DFT results

HfTi5N6 (P-6m2)
functional: hybrid DFT (HSE06)
density of electronic states g(E) within roughly 0.4 eV on either side of the Fermi level: 0.252 states/eV per atom

V3Cr7W2 (#71)
functional: BEEF-vdW
density of electronic states g(E) within roughly 0.4 eV on either side of the Fermi level: 0.669 states/eV per atom
formation energy referenced to the Fm-3m phases of VW3 and VCr3: 16.63 meV per atom

Zr3AlC2 (P63/mmc), on the lattice of Ti3AlC2
functional: r²SCAN+SOC
density of electronic states g(E) within roughly 0.4 eV on either side of the Fermi level: 0.368 states/eV per atom

LaEuPo2 (#123)
functional: PBEsol+U
density of electronic states g(E) within roughly 0.4 eV on either side of the Fermi level: 0.470 states/eV per atom
electron spin polarization in an energy window around EF: 6.95 %
highest spin moment of any atom: 6.750 Bohr magnetons